{"compound": "In4P3Te", "space_group": "No. 221", "method": "HSE06", "computed band gap [eV]": 0.00}
{"compound": "TaHfMoRh", "space_group": "No. 99", "system": "same cell size and shape as TaNbMoRh", "method": "PBEsol", "density of states within about 0.2 eV of the Fermi level [states/eV per atom]": 0.510, "Drude plasma energy (mean over directions) [eV]": 3.776, "Drude plasma energy (in the basal plane) [eV]": 4.134, "Drude plasma energy (along c) [eV]": 2.933, "resistivity times mean free path, ρλ (mean over directions) [10⁻¹⁶ Ω m²]": 18.50, "resistivity times mean free path, ρλ (in the basal plane) [10⁻¹⁶ Ω m²]": 15.03}
{"compound": "ZrV2C2", "space_group": "R-3m", "method": "HSE06", "remark": "without LO-TO splitting", "highest zone-center phonon frequency [cm⁻¹]": 643}
{"compound": "NaSnIrH6", "space_group": "No. 156", "system": "same cell size and shape as NaPbIrH6", "method": "PBEsol", "static dielectric constant": 57.6}
{"compound": "TiAg2", "space_group": "Cmcm", "method": "PBEsol", "remark": "not the ground state", "net magnetic moment [μB per atom]": 0.19}
{"compound": "rutile tin dioxide", "space_group": "No. 136", "system": "+1.2% equibiaxial strain in (110)", "method": "PBEsol", "remark": "without LO-TO splitting", "highest zone-center phonon frequency [cm⁻¹]": 714, "measured": "unstrained SnO2 (rutile, P42/mnm): highest zone-centre phonon 776 cm⁻¹ (single crystal, B2g, Raman)"}
{"compound": "fcc iridium", "space_group": "No. 225", "system": "-2.25% uniaxial strain parallel to [111]", "method": "HSE06", "computed band gap [eV]": 0.00, "measured": "unstrained Ir (fcc, Fm-3m): band gap 0 eV (a metal, no gap)"}
{"compound": "MoNb2TaC4", "space_group": "No. 25", "method": "PET-OMat-S (machine-learned potential)", "bulk modulus [GPa]": 295}
{"compound": "TiTa2N", "space_group": "No. 129", "system": "same cell size and shape as TiV2N", "method": "PBEsol", "resistivity at 300 K [μΩ cm]": 15.5}
{"compound": "HfPtPd2", "space_group": "No. 123", "method": "HSE12s", "remark": "without LO-TO splitting", "highest zone-center phonon frequency [cm⁻¹]": 200}
{"compound": "TaZrMo2P4", "space_group": "Pmm2", "method": "r2SCAN", "electron-phonon coupling constant λ": 0.269, "electrons' mean free path at 300 K [nm]": 7.746}
{"compound": "CaAgCuSi2", "space_group": "No. 119", "method": "r2SCAN+SOC", "density of states within about 0.2 eV of the Fermi level [states/eV per atom]": 0.271}
{"compound": "SrAg2Al3", "space_group": "No. 191", "method": "PET-OMAD-S (machine-learned potential)", "elastic constant C44 [GPa]": 44.25, "Poisson's ratio (Hill average)": 0.251, "longitudinal speed of sound in a polycrystal [km/s]": 4.891, "transverse speed of sound in a polycrystal [km/s]": 2.820, "elastic Debye temperature [K]": 345.0}
{"compound": "Ba2Lu2O5", "space_group": "No. 123", "system": "(001)-plane biaxial strain: +3%, cell clamped out of plane", "method": "HSE06", "computed smallest direct gap [eV]": 3.371}
{"compound": "KCdBiCl6", "space_group": "P312", "method": "r2SCAN", "remark": "without LO-TO splitting", "highest zone-center phonon frequency [cm⁻¹]": 249}
{"compound": "MgHfIrGa", "space_group": "No. 216", "method": "r2SCAN", "formation energy [eV per atom]": -0.61}
{"compound": "MoGe", "space_group": "No. 63", "method": "PBEsol", "electron-phonon coupling constant λ": 0.368, "electrons' mean free path at 300 K [nm]": 5.586}
{"compound": "Al6PAs5", "space_group": "No. 115", "system": "pressure: 4 GPa", "method": "PBEsol", "volume [Å³ per atom]": 21.4}
{"compound": "ScZr4", "space_group": "No. 87", "method": "HSEsol", "lowest optical phonon at the zone centre (negative if imaginary) [cm⁻¹]": 75.23}
{"compound": "Ti2RhNi", "space_group": "P4/mmm", "method": "PBEsol", "elastic Debye temperature [K]": 356.1}
{"compound": "B6P2AsSb3", "space_group": "No. 156", "system": "-1.6% equibiaxial strain in (10-10)", "method": "PET-MAD-S 1.6 (machine-learned potential)", "volume [Å³ per atom]": 14.8}
{"compound": "Sr2ZnNBi", "space_group": "No. 11", "method": "r2SCAN", "volume [Å³ per atom]": 25.9}
{"compound": "Cd2Zn2SSe3", "space_group": "No. 160", "method": "MACE-MPA-0 (machine-learned potential)", "formation energy [eV per atom]": -0.65}
{"compound": "ScIn2AlN4", "space_group": "P2/m", "method": "PET-OMAD-S (machine-learned potential)", "bulk modulus [GPa]": 202}